fct PtCo / MACE-MPA-0 (machine-learned potential) / lowest optical-branch frequency at the BZ center (negative for an imaginary mode) 146.8 1/cm
CrVNb$_4$C$_2$N$_4$ (space group Cm), +3% equibiaxial strain in (100), other strain components zero / PET-OMAD-S (machine-learned potential) / lowest optical-branch frequency at the BZ center (negative for an imaginary mode) 148.0 1/cm
CdMg$_2$O$_3$ (space group P$\bar{3}$m1) / DFT-PBEsol / lowest optical-branch frequency at the BZ center (negative for an imaginary mode) 127.0 1/cm / mean κ$_{lat}$ (T = 300 K) 9.355 W/mK / lattice thermal conductivity perpendicular to the c axis at 300 K 10.41 W/mK / orientation-averaged phonon thermal conductivity at 300 K for isotopically pure material 9.627 W/mK
CdRb$_4$P$_2$ (space group R$\bar{3}$m) / DFT-HSE06 / lowest optical-branch frequency at the BZ center (negative for an imaginary mode) 38.80 1/cm